First-principles data

HSE06 predicts that Si incorporated on the N sublattice (Si_N) in wurtzite GaN [No. 186] (charge 0, spin 1/2, about C1 symmetry, nucleus: Ga with 3 N at 1.93 to 1.96 Å and 1 Si at 2.23 Å, 2.23 Å from the atom with the most spin) (remark: the isotropic part lacks core polarization) has an isotropic hf interaction constant a of ⁶⁹Ga of 35.8 MHz and a b(⁶⁹Ga) (axial hf term, A∥ = a + 2b) of 15.9 MHz.